Computed values

With LAK ΔSCF on r2SCAN geometries, we obtain for a Zn atom (neighbours O at 1.90, 1.99, 2.02, 2.21 and 2.36 Å; nearest metal Ga at 2.78 Å) in InGaZnO₄ (amorphous, low density, 5.53 g/cm³) (defect-free, quenched sample 5) (remark: not checked against measurements; a learned potential made the glass) a Zn 2p core-level binding energy shift relative to the Zn average in the defect-free film of 0.11 eV.